Calculated properties

Calculations on a tantalum-for-magnesium substitution (Ta_{Mg}) in ringwoodite (magnesium orthosilicate) (1 in 8) with SCAN yield a total spin magnetic moment of the cell of 1 μB and a maximum site-projected spin moment of 0.676 μB.